PBE+D3(BJ) predicts that HfCl4 [P2/c] (+1% uniaxial strain along [001]) (remark: doubtful) has an electron band mass of 2.72 m0.

GGA-PBE gives F4 Fe1 Li1 [I41/amd, No. 141] (under 5 GPa pressure) (remark: not the ground state; doubtful) an electron band mass of 6.00 m0.